First-principles data

Task: estimate the r2SCAN shifted to the HSE06 gap result for Nb<sub>2</sub>MgPb<sub>3</sub>O<sub>9</sub> in Cm.
Answer: n (E ∥ c, λ = 589 nm) 2.38, refractive index n<sub>b</sub> at 589 nm 2.47 and n<sub>a</sub>(589 nm) 2.47
In the lab, Nb2MgPb3O9 (Pm-3m) shows a refractive index of 2.53 (single crystal, at 632.8 nm, 298 K) and a refractive index of 2.56 (single crystal, at 630 nm, 298 K, zero electric field).

Q: What does DFT (r2SCAN) give for IrVHf in Imma?
A: The L* (CIELAB colour) is 80, the a* value is 1, the CIELAB b* is 2 and the chroma C* is 2.

Task: estimate the DFT (r2SCAN) result for HfCrN<sub>2</sub> in R-3m.
Answer: real part of the dielectric function at 633 nm 2.8 and ε<sub>2</sub> at 633 nm 4.2

Q: What does DFT (r2SCAN) give for Zn<sub>3</sub>LaRb<sub>2</sub>F<sub>12</sub> in R-3m?
A: The magnetic moment per atom is 0.06 μB/atom.

Q: What does hybrid DFT (HSE06) give for AlScMgO<sub>4</sub> in R3m?
A: The computed minimum vertical gap between the valence and conduction bands is 6.11 eV and the computed E<sub>gap</sub> with SO coupling is 6.11 eV.

Q: What does r2SCAN+rVV10 give for SnMnCu<sub>2</sub>TeSe<sub>3</sub> in Cm?
A: The dE_g/dP is 30.4 meV/GPa, the computed V(dE_g/dV) is -1.82 eV, the computed dE_g^dir/d ln V is -1.82 eV, the volume scaling exponent of the magnetic moment is 0.12 and the bulk modulus is 59.9 GPa.

Task: estimate the r2SCAN+rVV10 result for K2Ba2US6 in C2/m.
Answer: magnitude of the Ba quadrupole coupling constant 45.6 MHz, max. NQR freq. (Ba) 23.4 MHz, principal EFG component V<sub>zz</sub> at the U site 4.50 ×10²¹ V/m² and EFG asymmetry parameter η at the U site 0.39

Q: What does DFT (r2SCAN) give for Y<sub>6</sub>O<sub>5</sub>F<sub>8</sub> in P2<sub>1</sub>/c?
A: The atomic volume is 13.1 Å^3/atom.

Task: estimate the DFT (r2SCAN) result for BiHo<sub>2</sub>O<sub>2</sub> in I4/mmm.
Answer: atomic volume 19.7 Å^3/atom

Task: estimate the DFT (r2SCAN) result for ZrTi2Pd4P4 in Pm.
Answer: ρλ figure of merit along the worst transport axis 178 ×10⁻¹⁶ Ω m²

Task: estimate the DFT (r2SCAN) result for ZrHfGe<sub>2</sub> in R-3m.
Answer: DOS(E<sub>F</sub>) 0.21 per eV per atom

Task: estimate the DFT (r2SCAN) result for TaCu<sub>2</sub>F<sub>8</sub> in P-3m1.
Answer: Cu magnetic moment 0.42 μB

Q: What does hybrid DFT (HSE06) give for Mn<sub>2</sub>VAs<sub>4</sub> in C2/m?
A: The computed VBM–CBM gap is 0.00 eV.

Task: estimate the DFT (r2SCAN) result for Ga<sub>2</sub>CoFe in I4/mmm.
Answer: formation energy from the elements -0.09 eV/atom

Q: What does r2SCAN+U give for La2ZnNiO6 in R-3?
A: The lanthanum 5d occupation number per atom is 1.1, the lanthanum 5d band centre (filled states only, valence band top at zero) is -2.56 eV, the lanthanum 4f occupation number per atom is 0.2, the lanthanum 4f band centre (filled states only, valence band top at zero) is -1.71 eV, the zinc 3d occupation number per atom is 9.9 and the zinc 3d band centre (filled states only, valence band top at zero) is -4.91 eV.

Q: What does DFT (r2SCAN) give for AlAg<sub>5</sub>Pd<sub>6</sub> in Cmmm?
A: The mean imaginary dielectric constant ε₂ due to interband transitions at wavelengths of 800 to 2500 nm is 28.